Task: estimate the r2SCAN shifted to the HSE06 gap result for orthorhombic gallium molybdenum selenide GaMo<sub>4</sub>Se<sub>8</sub> (Imm2).
Answer: refractive index along the a axis at 589 nm 4.09, refractive index for 589 nm light polarised parallel to the b-axis 4.04 and n (E ∥ c, λ = 589 nm) 3.98

Task: estimate the r2SCAN result for Li4Nd3Ge4 (Immm).
Answer: formation enthalpy -0.75 eV atom⁻¹

Q: What does r2SCAN+rVV10 give for monoclinic gold bismuth antimonide Au<sub>5</sub>Bi<sub>2</sub>Sb<sub>2</sub> (C2/m)?
A: The Bader volume averaged over Au sites is 23.7 Å3, the Bader volume averaged over Bi sites is 26.2 Å3 and the Bader volume averaged over Sb sites is 23.9 Å3.

Task: estimate the r2SCAN result for orthorhombic intermetallic Ni<sub>2</sub>Rh (Immm).
Answer: Ni 3d partial density of states at the Fermi level per eV per Ni atom 0.71 and Rh 4d partial density of states at the Fermi level per eV per Rh atom 0.63